Calculated properties

Calculations on IrF4 in Fdd2 with r²SCAN yield a vibrational free energy at 50 K of 58 meV/atom, a vibrational free energy at 100 K of 55 meV/atom, a vibrational free energy at 200 K of 43 meV/atom, a vibrational free energy at 298 K of 22 meV/atom, a vibrational free energy at 600 K of -78 meV/atom and a vibrational free energy at 1000 K of -268 meV/atom.
With r2SCAN+rVV10, we obtain for the sodium mercury phosphide Na$_{4}$HgP$_{2}$ in R$\bar{3}$m, rhombohedral a Na-projected mean phonon frequency of 150 cm⁻¹, a Hg-projected mean phonon frequency of 69 cm⁻¹ and a P-projected mean phonon frequency of 218 cm⁻¹.
With HSE06+SOC, we obtain for conduction electrons in zinc beryllium sulfide Zn$_{4}$BeS$_{5}$ in I$\bar{4}$m2, tetragonal a Seebeck coefficient at 300 K and a carrier concentration of 1e+18 cm⁻³ of -309 μV K⁻¹, a Seebeck coefficient at 300 K and a carrier concentration of 1e+19 cm⁻³ of -132 μV K⁻¹ and a Seebeck coefficient at 300 K and a carrier concentration of 1e+20 cm⁻³ of -38 μV K⁻¹.
Calculations on intermetallic MnFe$_{2}$Co$_{3}$ in P4/mmm, tetragonal with r²SCAN yield a √⟨u²⟩ per Cartesian component for Mn at 0 K of 0.037 Å, a √⟨u²⟩ per Cartesian component for Fe at 0 K of 0.037 Å and a √⟨u²⟩ per Cartesian component for Co at 0 K of 0.036 Å.
Calculations on Cd1 Cu4 S8 Sn2 Zn1 in P$\bar{4}$2m, tetragonal with HSE06+SOC yield an undoped Seebeck coefficient at 600 K of -576 μV K⁻¹ and an undoped Seebeck coefficient at 900 K of -365 μV K⁻¹.
Calculations on the zinc molybdenum fluoride ZnMoF$_{6}$ in R$\bar{3}$, rhombohedral with r2SCAN+U and HSE06 yield an optical dielectric constant of 2.43, an ionic permittivity of 4.43, a real part of the refractive index of 1.56, an optical anisotropy Δn of 0.023, a reflectivity below the band gap of 0.048 and an electronic polarizability of 8.10 Å³ per formula unit.
Calculations on holes in BaGa4O7 in P63/m with r2SCAN+SOC yield a Seebeck coefficient at 300 K and a carrier concentration of 1e+18 cm⁻³ of 746 μV K⁻¹, a Seebeck coefficient at 300 K and a carrier concentration of 1e+19 cm⁻³ of 548 μV K⁻¹, a Seebeck coefficient at 300 K and a carrier concentration of 1e+20 cm⁻³ of 351 μV K⁻¹ and a Seebeck coefficient at 300 K and a carrier concentration of 1e+21 cm⁻³ of 164 μV K⁻¹.
Calculations on S1 Sc4 Se5 in C2/m, monoclinic with r2SCAN+SOC (remark: The undoped crystal's own electrons and holes change the coefficient by 10 μV/K or more up to 10²⁰ per cm³ at 300 K, up to 10²⁰ at 600 K and up to 10²¹ at 900 K, and the second set's often at heavier doping and lower temperature too. Those values, of which some even have their sign reversed, hang on the overlap, and on giving electrons and holes the same relaxation time. r2SCAN can close a real gap. HSE06 gives these bands a gap of 0.40 eV) yield an undoped electrical conductivity over relaxation time along the best-conducting direction at 300 K of 5.4 ×10¹⁸ per Ω m s, an undoped electrical conductivity over relaxation time along the best-conducting direction at 600 K of 9.6 ×10¹⁸ per Ω m s, an undoped electrical conductivity over relaxation time along the best-conducting direction at 900 K of 15 ×10¹⁸ per Ω m s, a σ/τ (no doping, second principal direction, T = 300 K) of 5.2 ×10¹⁸ per Ω m s, a σ/τ (no doping, second principal direction, T = 600 K) of 9.1 ×10¹⁸ per Ω m s and a σ/τ (no doping, second principal direction, T = 900 K) of 13 ×10¹⁸ per Ω m s.
Calculations on BaMgF4 in Cmc21 with r²SCAN yield a n (E ∥ a) of 1.504, a refractive index for polarisation parallel to the b-axis of 1.476 and a refractive index for light polarized along the c axis of 1.497. Measurements on it find a refractive index of 1.448 (single crystal, at 644.025 nm, least principal value, 295 K) and a refractive index of 1.467 (at 532 nm, along c).
Calculations on La1 Mg1 N1 O1 in Pca2$_{1}$, orthorhombic with r²SCAN yield a Kurtz–Perry effective second-harmonic generation coefficient d$_{KP}$ of 5.05 pm/V, a maximum SHG coefficient d for parallel pump and harmonic polarizations of 9.00 pm/V and a Miller's ratio of 0.066 pm/V.
With r2SCAN+SOC, we obtain for InGa3N4 in P3m1 (remark: The undoped crystal's own electrons and holes change the coefficient by 10 μV/K or more up to 10¹⁸ per cm³ at 900 K, and the second set's often at heavier doping and lower temperature too. Those values hang on the gap, and on giving electrons and holes the same relaxation time. r2SCAN usually makes a gap too narrow. HSE06 gives these bands a gap of 1.85 eV) an undoped Seebeck coefficient at 600 K of -716 μV K⁻¹ and an undoped Seebeck coefficient at 900 K of -471 μV K⁻¹.
With r2SCAN+rVV10, we obtain for Ag2 Ge1 Hg1 Se3 Te1 in Cm, monoclinic a formation enthalpy of -0.18 eV/atom.
Calculations on Ba1 O9 Si3 Ti1 in P$\bar{6}$c2, hexagonal with r²SCAN (remark: signs depend on the cell's orientation) yield a piezoelectric coefficient d$_{22}$ of 0.1 pC/N.
With r2SCAN+rVV10, we obtain for Ge1 Hf1 S3 in Pnma, orthorhombic a √⟨u²⟩ per Cartesian component for Hf at 0 K of 0.035 Å, a √⟨u²⟩ per Cartesian component for Ge at 0 K of 0.054 Å and a √⟨u²⟩ per Cartesian component for S at 0 K of 0.052 Å.
With r²SCAN, we obtain for intermetallic SmCdGa in P$\bar{6}$2m, hexagonal a √⟨u²⟩ per Cartesian component for Sm at 0 K of 0.035 Å, a √⟨u²⟩ per Cartesian component for Cd at 0 K of 0.041 Å and a √⟨u²⟩ per Cartesian component for Ga at 0 K of 0.043 Å.
Calculations on NiAs-type cobalt monoantimonide in P6$_{3}$/mmc, hexagonal with r²SCAN yield a pressure coefficient of the highest-frequency mode of 4.5 cm-1/GPa, a Grüneisen constant of the highest-frequency vibration of 1.86, a minimum mode Grüneisen parameter γ$_{min}$ (ω ≥ 50 cm-1) of 1.86 and a bulk modulus of elasticity of 112 GPa.
Calculations on MgAgAs-type ErAuSn with r²SCAN (remark: signs depend on the cell's orientation) yield a piezoelectric coefficient d$_{14}$ of 7.1 pC/N.
Calculations on Ag2FeScO4 in P-3m1 with r2SCAN+U yield a √⟨u²⟩ per Cartesian component for Ag at 298 K of 0.103 Å, a √⟨u²⟩ per Cartesian component for Fe at 298 K of 0.077 Å, a √⟨u²⟩ per Cartesian component for Sc at 298 K of 0.074 Å and a √⟨u²⟩ per Cartesian component for O at 298 K of 0.079 Å.
With r²SCAN, we obtain for tetragonal BaO2 in I4/mmm a sum of the 0 K compliance matrix elements S$_{11}$ and S$_{12}$ of 5.57 1/TPa, an elastic compliance S$_{13}$ at 0 K of -1.46 1/TPa and an elastic compliance S$_{33}$ at 0 K of 8.14 1/TPa.
Calculations on the manganese rhodium selenide Mn$_{2}$RhSe$_{4}$ in Cm, monoclinic (at 300 K) with r²SCAN (remark: metallic, and in good metals electrons carry most of the heat; the lattice part leaves out scattering by electrons, so may be too high) yield a κ$_{L}$ of 1.8 W m⁻¹ K⁻¹, a lattice thermal conductivity κ$_{pure}$ of isotopically pure material of 1.8 W m⁻¹ K⁻¹, a κ$_{lat}$ (grain size 100 nm) of 1.4 W m⁻¹ K⁻¹, a thermal diffusivity of the lattice of 0.89 mm²/s, a C$_{V}$ per unit volume of 1.97 MJ/(m³ K) and a specific-heat-weighted anharmonic phonon linewidth in percent of frequency of 2.8.
With r²SCAN, we obtain for zinc silicate (Zn$_{2}$SiO$_{4}$) in R$\bar{3}$, rhombohedral (at 600 K) an ω at 50% κ$_{ph}$ accumulation (100 nm grains) of 57 cm⁻¹ and an ω at 90% κ$_{ph}$ accumulation (100 nm grains) of 136 cm⁻¹.
Calculations on La3SnO6 in R-3 with r²SCAN (remark: has imaginary modes) yield a frequency of the most unstable phonon mode of -119 cm⁻¹ and a frequency of the highest phonon mode of 584 cm⁻¹.
With r²SCAN, we obtain for Rb2PtC2 in P-3m1 (at 300 K) a 50% thermal conductivity accumulation frequency of 78 cm⁻¹ and a 90% thermal conductivity accumulation frequency of 324 cm⁻¹.
With r2SCAN+SOC, we obtain for hole transport in As1 Ca4 N1 Se1 in I4mm, tetragonal a Seebeck coefficient at 600 K and a carrier concentration of 1e+18 cm⁻³ of 580 μV K⁻¹, a Seebeck coefficient at 600 K and a carrier concentration of 1e+19 cm⁻³ of 384 μV K⁻¹, a Seebeck coefficient at 600 K and a carrier concentration of 1e+20 cm⁻³ of 203 μV K⁻¹ and a Seebeck coefficient at 600 K and a carrier concentration of 1e+21 cm⁻³ of 77 μV K⁻¹.